[r²SCAN] ScMoO2 [P-1], non-spin-polarized: formation enthalpy = -2.58 eV per atom
[r²SCAN] LiIn2Si2N5 [Cmc2_1]: formation enthalpy = -0.78 eV per atom
[r²SCAN] Al2B5 [P6/m]: formation enthalpy = 0.04 eV per atom
[r²SCAN] CaNiN2 [Ibam]: formation enthalpy = -0.47 eV per atom
[r2SCAN+rVV10] ScAsS3 [P-1], non-spin-polarized: formation enthalpy = -1.08 eV per atom
[r²SCAN] ScAl3O6 [P-1]: formation enthalpy = -3.42 eV per atom
[r2SCAN+rVV10] Ba2As [I4/mmm]: formation enthalpy = -1.08 eV per atom
[r²SCAN] CrNi2Ga2 [C2/m]: formation enthalpy = -0.30 eV per atom
[r²SCAN] Zr2SbON3 [P-3m1]: formation enthalpy = -1.32 eV per atom
[r²SCAN] AlNbO3 [C2/m]: formation enthalpy = -2.86 eV per atom
[r2SCAN+U] Li3Mn(CO3)2(O2) [P-1]: formation enthalpy = -1.78 eV per atom
[PBEsol] WFeSi [F-43m]: formation enthalpy = -0.36 eV per atom
[r²SCAN] BaBi [P-62m]: formation enthalpy = -1.10 eV per atom
[r2SCAN+U] Ag3NiNbO5 [C2/m]: formation enthalpy = -1.38 eV per atom
[r2SCAN+rVV10] Ba2Sr2BiSbTe [Pmc2_1]: formation enthalpy = -1.36 eV per atom
[r²SCAN] Ru2AgGe [Fm-3m]: formation enthalpy = 0.29 eV per atom